Simulation summary

Zr2PtNi [Amm2, no. 38] / GAM (remark: doubtful: it relaxed to a cell whose proportions differ from the given one's by over 8%) / calculated E_g 0.0 eV
Ti3Mo3CN2 [P31m, no. 157] / GGA-PBEsol / second-order elastic constant C33 448.8 GPa / second-order elastic constant C44 99.83 GPa / ν (Hill average) 0.265 / longitudinal sound velocity v_l (polycrystalline) 7.641 km/s / shear sound speed (polycrystalline) 4.320 km/s / θ_D from the mean sound velocity 623.8 K
Al3NbMo4 [P4/mmm] / PET-OMat-S (machine-learned potential) / volume per atom 16 A^3/atom
Ag4SiGeS6 [P1, no. 1], +1% uniaxial deformation along [100] / GGA-PBEsol / direction-averaged hole mass m_h (harmonic mean) 0.436 m_e / energy relative to the unstrained structure 0.321 meV/atom / uniaxial normal stress (compression negative) 0.531 GPa